{"compound": "α-cristobalite SiO2(101) with 4.9 single silanols per nm²", "system": "band of the symmetric Hf-N stretch of N bonded to two C and Hf (mixed with the rock of CH3 bonded to N; symmetric N-C stretch of CH3 bonded to N; one mode per cell) at the reacting site after the step Zn-O-H* + Hf(NMe2)4 → Zn-O-Hf(NMe2)3* + HNMe2 (earlier: ZnMe2 binds at O-H and loses Me as CH4, then H2O replaces the grafted group's Me with OH, releasing CH4), 1.6 nm² cell", "method": "r2SCAN+rVV10", "remark": "not checked against measurements; the product may have lower forms", "surface-normal component of the infrared intensity per cell [km/mol]": 13}